[r2SCAN+rVV10] AlCl3 on fluorinated cubic bixbyite Y2O3(111) at 9.3 F nm⁻², associative (non-dissociative) adsorption at 0.52 nm⁻² (remark: one of several forms of this termination): net Bader charge on the adsorbate = 0.01 e, vacuum level shift on adsorption = 0.67 eV
[r2SCAN+rVV10] H2S on GaN(10-10) with full NH2 coverage of the top Ga atoms and full H coverage of the top N atoms (one per atom), associative (non-dissociative) adsorption at 1.01 nm⁻²: net Bader charge on the adsorbate = -0.05 e, vacuum level shift on adsorption = 0.43 eV